Simulation summary

PBEsol+SOC predicts that MnNi7 [P-6m2] has a calculated band gap of 0.00 eV.
GGA-PBEsol gives Hf2Fe7 [C2/m] a formation energy of -0.22 eV per atom.